Simulation summary

| crystal | space group | theory | result |
|---|---|---|---|
| Ba3PCl3 | Pm-3m, cubic | HSE06 | computed band-gap energy 1.6 eV |
| Mo3Li4Cs2O12 | P1, triclinic | r²SCAN | E_f -2.3 eV/atom |